DFT results

## rhombohedral Nb3MoS7Se (space group R3m), neutral S monovacancy (V(S)) (site 1 of 7), calculated in a cell of 36 atoms
DFT-LDA results
N(E) within ~0.4 eV of EF: 0.637 states/eV per atom

## orthorhombic Ir2NiCu2Al5 (space group Amm2), Si at the Al position (Si(Al)) (next to 6 Al, 6 Cu and 2 Ni), on 1 of 20 sublattice sites
TM results
N(E) within ~0.4 eV of EF: 0.303 states/eV per atom

## monoclinic CaIrO4 (space group P21/c)
r2SCAN meta-GGA results
lattice constant a: 5.401 Å
unit-cell parameter b: 5.144 Å
unit cell dimension c: 5.119 Å

## tetragonal Hf2Co2In(100) surface (space group P4/mbm), 3.5 Å thin film
HSE06 hybrid DFT results
remark: doubtful: it includes the strain energy of another functional's geometry
surface energy γ: 1.92 J/m^2

## cubic Laves phase LaAl2, neutral interstitial N (N(i)), calculated in a cell of 24 atoms
optB88-vdW results
N(E) within ~0.4 eV of EF: 0.583 states/eV per atom

## SrLa2ZrO6 (space group R3)
DFT (PBEsol) results
ΔEf: -3.40 eV atom⁻¹

## Mg2NiS2O2 (space group Cmmm)
TPSS results
remark: doubtful: it includes the strain energy of another functional's geometry
ΔE_mix vs. Cmmm Mg2NiO4 and Cmmm Mg2NiS4: 167.0 meV per atom

## phenacite-type Zn2GeO4, Bi at the Ge position (Bi(Ge)), on 1 of 6 sublattice sites
DFT (PBEsol) results
net spin magnetic moment per cell: 0.926 μB
maximum local spin moment: 0.189 μB

## tetragonal CaMg5Sc4 (space group P4/mmm)
DFT-LDA results
N(E) within ~0.4 eV of EF: 1.113 states/eV per atom

## monoclinic ordered BaMgAgAl0.5Ga0.5 (space group Pm)
PET-OMAD-S (machine-learned potential) results
V/N: 28.1 A^3/atom

## tetragonal ordered Hf0.5Zr0.5In0.5Al0.5 (space group P4mm)
r2SCAN+rVV10 results
N(E) within ~0.4 eV of EF: 0.619 states/eV per atom

## L12 AuCu3, Pt at the Cu position (Pt(Cu)), on 1 of 24 sublattice sites
DFT (PBEsol) results
N(E) within ~0.4 eV of EF: 0.298 states/eV per atom

## trigonal La3Pd2NiSn3 (space group P31m), Sb at the Sn position (Sb(Sn)), on 1 of 9 sublattice sites
HISS results
N(E) within ~0.4 eV of EF: 0.317 states/eV per atom

## tetragonal TiAgAl2 (space group I-4m2), neutral Ti monovacancy (V(Ti)), calculated in a cell of 36 atoms
DFT (PBEsol) results
N(E) within ~0.4 eV of EF: 0.784 states/eV per atom

## rhombohedral TiTaNb2C3 (space group R3m), neutral Ta-on-Ti antisite defect (Ta(Ti)), 28-atom supercell, referenced to the pure elements
r2SCAN+D3(BJ) results
ΔEf: 0.37 eV

## monoclinic ordered In0.6Al0.4P (space group C2/m), Si at the Al position (Si(Al)), on 1 of 6 sublattice sites
vdW-DF2 results
remark: doubtful: it includes the strain energy of another functional's geometry
ΔE_sub: 0.03 eV